When a neutral Te monovacancy (next to 3 Bi and 3 Ge) in a sheet of GeBi2Te4 (+3% in-plane biaxial strain, 28-atom supercell, referenced to the pure elements) is calculated with MACE-MPA-0 (machine-learned potential), the energy of formation is 1.57 eV.
We ran MACE-MPA-0 (machine-learned potential) on a neutral Mo monovacancy in WMoN2 in P6_3/mmc, #194 (32-atom cell, μi = μi(pure element)) and found that its energy of formation is 0.68 eV.
We ran LDA on a neutral H monovacancy (11-fold site) in alpha-CaH2 (48-atom host supercell, H-rich regime) (remark: doubtful: it includes the strain energy of another functional's geometry) and found that its energy of formation is 1.44 eV.
When a neutral Bi antisite on the Au site in C15 Au2Bi (24-atom host supercell, Bi-rich regime) is calculated with PBE (remark: doubtful), the energy of formation is 1.25 eV.
We ran PET-OMat-S (machine-learned potential) on a neutral Mg vacancy (site 3 of 3) in Mg6ZnO7 in C2/m (42-atom cell, from the pure elements) and found that its energy of formation is 7.47 eV.
We ran SevenNet-l3i5 (machine-learned potential) on a neutral O monovacancy (next to 2 Ge and 1 Ti) in TiGeO4 in Cmmm, #65 (24-atom cell, μi = μi(pure element)) and found that its energy of formation is 4.03 eV.
When a neutral C interstitial in TiC in R-3m (under +3% of biaxial strain in the (111) plane, 32-atom cell, C-rich) is calculated with PBEsol, the energy of formation is 2.39 eV.
We ran WC on a neutral Ni monovacancy (site 2 of 2) in KNiPS4 in P4_2/mnm, #136 (28-atom cell, μi = μi(pure element)) (remark: doubtful: it includes the strain energy of another functional's geometry) and found that its energy of formation is 1.77 eV.
When a neutral Ge-on-C antisite (site 1 of 3) in GeSi8C3 in Cm (36-atom cell, from the pure elements) is calculated with PBE, the energy of formation is 0.06 eV.
We ran r2SCAN on a neutral Ir monovacancy (6-fold site) in Sc4Ir7Si6 in Im-3m, #229 (34-atom cell, μi = μi(pure element)) and found that its energy of formation is 5.72 eV.
We ran PBE on a neutral N monovacancy (next to 6 Sc) in Sc4AlN5 in C2/m, #12 (30-atom cell, μi = μi(pure element)) and found that its energy of formation is 3.53 eV.
We ran PET-MAD-S 1.6 (machine-learned potential) on a neutral Te antisite on the Ga site in a sheet of GaTe (36-atom host supercell, Te-rich regime) and found that its energy of formation is 1.47 eV.
When a neutral Si vacancy (site 2 of 3) in VSi3C4 in P3m1 (32-atom cell, from the pure elements) is calculated with MACE-MPA-0 (machine-learned potential), the energy of formation is 5.71 eV.
We ran LDA on a neutral Cu-on-Br antisite (4-fold site) in CsCu2Br3 in Cmcm (24-atom cell, from the pure elements) (remark: doubtful: it includes the strain energy of another functional's geometry) and found that its energy of formation is 3.66 eV.
When a neutral Sb monovacancy (next to 2 S and 4 Te) in Sb6STe8 in P-1, #2 (30-atom cell, μi = μi(pure element)) is calculated with PET-OMat-S+D3(BJ) (machine-learned potential), the energy of formation is 1.22 eV.
We ran TPSS on a neutral Co antisite on the Pt site in RuCo2PtAl4 in Cmmm, #65 (-1.5% biaxial strain in the (001) plane ({100} in the parent tetragonal cell), 32-atom supercell, referenced to the pure elements) (remark: doubtful: it includes the strain energy of another functional's geometry) and found that its energy of formation is 0.94 eV.
We ran PBE on neutral H at an interstitial site in HfSiSe in P4/nmm, #129 (24-atom cell, μi = μi(pure element)) and found that its energy of formation is 0.95 eV.
When a neutral Ga self-interstitial in Ga2CO in P3m1, #156 (36-atom cell, μi = μi(pure element)) is calculated with MS2 (remark: doubtful: it includes the strain energy of another functional's geometry), the energy of formation is 1.97 eV.
When a neutral Zr antisite on the Os site in B2 OsZr (32-atom host supercell, Zr-rich regime) is calculated with PBE, the energy of formation is 0.89 eV.
We ran PBE+D4 on a neutral Se vacancy in wurtzite ZnSe in P63mc (36-atom cell, Se-rich) (remark: doubtful: it includes the strain energy of another functional's geometry) and found that its energy of formation is 3.78 eV.
We ran PBEsol on a neutral Cu monovacancy in CoCuAl2 in P4/mmm, #123 (32-atom cell, μi = μi(pure element)) and found that its energy of formation is 0.61 eV.
When a neutral Mn monovacancy in MnCoNi6 in P4/mmm, #123 (32-atom cell, μi = μi(pure element)) is calculated with PET-OMat-S (machine-learned potential), the energy of formation is 1.97 eV.
When a neutral Ga vacancy (site 2 of 3) in Ga3AlP3As in R3m (32-atom cell, from the pure elements) is calculated with PBEsol, the energy of formation is 3.24 eV.
When a neutral Nb antisite on the Ta site in Ag2TaNbO6 in R-3, #148 (40-atom cell, μi = μi(pure element)) is calculated with PBEsol, the energy of formation is 0.60 eV.
When a neutral Ge self-interstitial in Ge5Si11 in Pm, #6 (32-atom host supercell, Si-rich regime) is calculated with PBE (remark: doubtful: it includes the strain energy of another functional's geometry), the energy of formation is 3.79 eV.
When a neutral Se self-interstitial in trigonal Se (27-atom cell, μi = μi(pure element)) is calculated with PBE+D3 (remark: doubtful: it includes the strain energy of another functional's geometry), the energy of formation is 1.48 eV.
We ran vdW-DF-cx on a neutral In antisite on the Al site (6-fold site) in Sc2InAl2N5 in Cm, #8 (30-atom cell, μi = μi(pure element)) (remark: doubtful: it includes the strain energy of another functional's geometry) and found that its energy of formation is 3.19 eV.
We ran SCAN on a neutral Mg-on-Si antisite in chalcopyrite MgSiAs2 in I-42d (32-atom cell, from the pure elements) (remark: doubtful: it includes the strain energy of another functional's geometry) and found that its energy of formation is 1.29 eV.
When a neutral C-on-Si antisite (site 3 of 9) in Si3C in P3m1 (36-atom cell, C-rich) is calculated with PBEsol, the energy of formation is -0.59 eV.
We ran PET-OMAD-S (machine-learned potential) on a neutral Na monovacancy in NaLiAg6 in C2/m, #12 (32-atom cell, μi = μi(pure element)) and found that its energy of formation is 0.84 eV.
When a neutral Ga monovacancy in GaAl2PAs2 in P3m1, #156 (24-atom cell, μi = μi(pure element)) is calculated with PBEsol+D3(BJ) (remark: doubtful: it includes the strain energy of another functional's geometry), the energy of formation is 3.60 eV.
We ran PBE on a neutral Si monovacancy in Ti2SiGe in P2/m, #10 (24-atom cell, μi = μi(pure element)) and found that its energy of formation is 2.02 eV.